4H-carborundum [P63mc], defect pair of silicon-site gallium and silicon-site vanadium, Si_h–Si_k site pair, M(q = -1) = 1 μ_B, M(q = -2) = 2 μ_B by r²SCAN (remark: the pair isn't bound at some charges; such barriers missed their lab check, and real ones can be far lower) => classical barrier to electron trapping by the defect in charge state -1, from configuration-coordinate curves 0.01 eV, Marcus barrier for electron capture in charge state -1 0.01 eV
wurtzite aluminium nitride, Ir_Al, spin-polarized, total moment 0 μB at charge state +2 and 1 μB at charge state +1 by r²SCAN (remark: such barriers missed their lab check, and real ones can be far lower) => classical hole-capture energy barrier from the crossing of the configuration-coordinate curves, initial charge +1 0.08 eV, Marcus barrier for valence-band hole capture by the +1 charge state 0.07 eV
rutile (titanium(IV) oxide), W_Ti, spin-polarized, total moment 0 μB at charge state +2 and 1 μB at charge state +1 by HSE06 (remark: depends on the cell's size; from an extrapolated curve; such barriers missed their lab check, and real ones can be far lower) => classical barrier to electron trapping by the defect in charge state +2, from configuration-coordinate curves 0.10 eV, Marcus barrier for electron capture in charge state +2 0.10 eV
ordered Hf0.5Zr0.5O2 [Pc], Si_Hf, spin-polarized, total moment 1 μB at charge state -1 and 0 μB at charge state -2 by HISS (remark: such barriers missed their lab check, and real ones can be far lower) => classical barrier to electron trapping by the defect in charge state -1, from configuration-coordinate curves 0.06 eV, Marcus barrier for electron capture in charge state -1 0.07 eV